1. orthorhombic CdHgSSe [Pmm2, #25], +1.2% (001) biaxial strain: GGA-PBE elastic strain energy 0.894 meV atom⁻¹, ⟨σ<sub>∥</sub>⟩ (tension positive) 0.460 GPa
2. hexagonal Hf<sub>3</sub>Ti<sub>2</sub>Ga<sub>3</sub> [P6<sub>3</sub>/mcm, #193], -1.6% (0001) biaxial strain: PET-OMat-S (machine-learned potential) elastic strain energy 9.190 meV atom⁻¹, ⟨σ<sub>∥</sub>⟩ (tension positive) -5.190 GPa
3. Cd4HgS2Te3 [Cm], +2% biaxial strain in the (100) plane: Stillinger-Weber (force field) elastic strain energy 6.372 meV atom⁻¹, ⟨σ<sub>∥</sub>⟩ (tension positive) 1.681 GPa
4. orthorhombic Fe<sub>5</sub>Co<sub>2</sub> [Fmmm, #69], +2.4% biaxial strain parallel to (001), zero out-of-plane strain: EAM (force field) elastic strain energy 16.39 meV atom⁻¹, ⟨σ<sub>∥</sub>⟩ (tension positive) 8.942 GPa